{"formula": "MoCaSe4", "sg": "I4_1/a", "case": "cell parameters taken from SrMoSe4", "xc": "GW (G₀W₀@HSE06)", "computed energy gap [eV]": 1.29}